Computed values

| formula | symmetry | functional | colour CIELAB (L*) | colour CIELAB (a*) | colour CIELAB (b*) | colour CIELAB (C*) |
|---|---|---|---|---|---|---|
| tantalum niobium germanide (TaNb6Ge) | R-3m | DFT-r2SCAN | 80 | 3 | 7 | 8 |
| Ag5Ge2O6 | P-31m | DFT-r2SCAN | 49 | 3 | -7 | 7 |
| intermetallic Ta6Ru5Pt | Immm | DFT-r2SCAN | 79 | 0.00 | -3 | 3 |
| Ta2NiS6 | C2/m | r²SCAN+rVV10 | 64 | 0.00 | -1 | 1 |